Computed values

GeSi<sub>7</sub> (space group #25), at 1 GPa by PBEsol => wavenumber of the lowest-lying optical phonon at the Brillouin zone centre (negative if imaginary) 103.3 cm-1
O3-NaScO<sub>2</sub>, +4.5% biaxial strain in the (0001) plane by PBEsol => wavenumber of the lowest-lying optical phonon at the Brillouin zone centre (negative if imaginary) 148.9 cm-1, average ε<sub>∞</sub> 3.946, direction-averaged n(0) 1.986, extraordinary minus ordinary refractive index -0.314
CdZnTe<sub>2</sub> (space group #156) by PET-OMat-S (machine-learned potential) => wavenumber of the lowest-lying optical phonon at the Brillouin zone centre (negative if imaginary) 33.88 cm-1
fluorite TiO<sub>2</sub> (space group #225) by LDA => wavenumber of the lowest-lying optical phonon at the Brillouin zone centre (negative if imaginary) 98.21 cm-1
SrSnO3 (space group Imma), -4.5% biaxial strain in the (001) plane by PET-OMat-S (machine-learned potential) => wavenumber of the lowest-lying optical phonon at the Brillouin zone centre (negative if imaginary) 87.91 cm-1
Ge3Si5 (space group Pmm2), +1% biaxial strain in the (001) plane by GFN1-xTB (tight binding) => wavenumber of the lowest-lying optical phonon at the Brillouin zone centre (negative if imaginary) 71.45 cm-1
CdCl2-type NiCl<sub>2</sub>, -1% biaxial strain in the (0001) plane by LDA => wavenumber of the lowest-lying optical phonon at the Brillouin zone centre (negative if imaginary) 185.8 cm-1
ScZnInO4 (space group R3m), -1.6% uniaxial strain along [11-20] by PBEsol => wavenumber of the lowest-lying optical phonon at the Brillouin zone centre (negative if imaginary) 78.84 cm-1
fluorite CdF2 (space group Fm-3m), on the lattice of CaF2 by PBE => wavenumber of the lowest-lying optical phonon at the Brillouin zone centre (negative if imaginary) 183.9 cm-1
rock-salt BaS (space group Fm-3m), +2% uniaxial strain along [110] by PET-OMAD-S (machine-learned potential) => wavenumber of the lowest-lying optical phonon at the Brillouin zone centre (negative if imaginary) 135.6 cm-1
CdHgSSe (space group #160), at 2 GPa by PBEsol => wavenumber of the lowest-lying optical phonon at the Brillouin zone centre (negative if imaginary) 23.88 cm-1
SrHfSe<sub>3</sub> (space group #221) by MACE-MPA-0 (machine-learned potential) => wavenumber of the lowest-lying optical phonon at the Brillouin zone centre (negative if imaginary) -52.97 cm-1